Formula & Space group & Case & Theory & Remark & Result \\
\hline
vacancy-compensated Gd-doped Pca2₁ Hf0.5Zr0.5O2, Gd on 6.25% of cation sites and vacancies on 1.56% of O sites & - & (001)-oriented film, ε = 0% (biaxial), one Hf15Zr15Gd2O63 special quasirandom structure, monodomain, x1 along the long cell axis, x3 along P referenced to fluorite & DFT (LDA) & not checked against measurements & d33,eff of a clamped film along the film normal -4.35 pm/V \\
[SbF3(H2O)2] dissolved in water & - & roughly square pyramidal, singlet & B3LYP-D4/C-PCM with 12 explicit outer waters & - & mean distance from antimony to the coordinated fluorine atoms 2.037 Å; mean Sb–O(aqua) distance 2.438 Å; number of hydrogen bonds donated to outer-sphere water molecules 4; total number of HBs accepted from the outer solvating waters 2 \\
tetragonal (P42/nmc) HfO2 with Lu on 3.12% of the cation sites and Ta on 3.12% of the cation sites & - & stress-free, one quasi-random Hf30LuTaO64 cell & HSE06 on r2SCAN+rVV10 geometries & not checked against measurements & calculated Eg (counting any defect levels) 5.64 eV \\
β-Si3N4 & P63/m, no. 176 & H_i center, net spin moment: 1 μB for charge 0, 0 μB for charge -1, metastable defect configuration for charge 0 & DD-r2SCAN & one charge is never the lowest (negative U); such barriers missed their lab check, and real ones can be far lower & classical activation energy for electron capture at charge 0, from the CC diagram 1.14 eV; non-radiative electron-capture barrier by Marcus theory, starting from charge state 0 1.04 eV; Marcus barrier for hole capture in charge state -1 0.08 eV \\
W_Ga-F complex near the a-Al2O3/a-InGaZnO4 interface & - & depth in a-InGaZnO4 = 6.7 Å, relative to interface 1 & DFT-r2SCAN & one site in one model; includes a wider rearrangement of the stack; not checked against measurements & passivation reaction energy at the midgap Fermi level of amorphous InGaZnO4, chemical potential set by F2 molecules (negative if exothermic) -2.59 eV; energy change on passivation from HF, evolving 1/2 H2, with the Fermi level at midgap of amorphous InGaZnO4 (exothermic < 0) 0.23 eV \\
amorphous Al2O3 with 7.2 OH per nm² & - & surface Al atom (bonded to 4 O, and to C of the adsorbate; 1.4 Å below the adsorbate-free surface's top heavy atom) beside reacted C2H2 (turned into C2H3O (with OH from the slab, on Al)), coverage 0.90 per nm² & r2SCAN+rVV10 & one small patch, and a learned potential made the glass; the surface is metastable, as it has a lower form; other products may be lower & minimum Al–O bond length 1.78 Å; maximum bond distance r_max(Al–O) 2.15 Å; Al–C(ads) bond length 1.95 Å \\
near-interface Si dangling bond (back bonds: 2 Si, 1 O) in SiO2 on Si(001) & - & 1.2 Å into the Si from interface 1, total charge 0, reaction: Si• + NH3 → Si-NH2 + H & LC-ωPBE & one path at one site in one model; the released atom ends up bonded, not free; an end point may not be fully relaxed; the path dips below its end; not checked against measurements & FS energy referenced to the separated reactants, neutral dangling bond and gas-phase NH3 -0.07 eV \\
interstitial O in non-crystalline In-Ga oxide of metal ratio In:Ga = 1:2 & - & site that forms a peroxide in charge state 0, with O–Ga bond lengths of 1.90 and 2.05 Å for one O and 1.97 and 2.01 Å for the other, EF at the CBM, referenced to ½O2 & HISS & a learned potential made the glass; not checked against measurements, and a related check on crystals missed; one site in one model; includes a lasting rearrangement of the glass & E^f (q = 0) 1.30 eV \\
m-HfO2 & - & Os_Hf center, net spin moment: 3 μB for charge +1, 2 μB for charge 0 & DD-r2SCAN & such barriers missed their lab check, and real ones can be far lower & non-radiative electron-capture barrier by Marcus theory, starting from charge state +1 1.96 eV \\
bare Nb(110) & - & surface Nb atom (bonded to 10 Nb; level with the surface's top heavy atom; one of 16 alike) & r2SCAN on r2SCAN+rVV10 geometries & - & Bader effective charge of niobium in the ground state -0.10 e; atoms-in-molecules (AIM) charge on Nb with the core vacancy present and its charge counted -0.64 e \\
H_i near the Al2O3/Al0.25Ga0.75N(0001) interface & - & 5.0 Å into the Al0.25Ga0.75N from interface 2, the N face, (000-1), of Al0.25Ga0.75N against Al2O3, bonded to 1 Ga + 1 N at charge +1, bonded to 1 Al + 2 Ga at charge -1 & DFT-HSE06 & one site in one model; this method missed its lab check & isotropic 1H hyperfine parameter at the most spin-polarized atom in charge state 0 1186.1 MHz \\
bare (110) face of NiAl & - & surface Al atom (bonded to 8 Ni and 6 Al; 2.1 Å below the surface's top heavy atom; one of 8 alike) & r2SCAN ΔSCF on r2SCAN+rVV10 geometries & its lab check passed, but had no case like this; its calibration, in a metal, may not carry over & binding energy of the Al 2p3/2 photoemission line (zero at the Fermi level, calibrated using one measured line) 72.27 eV \\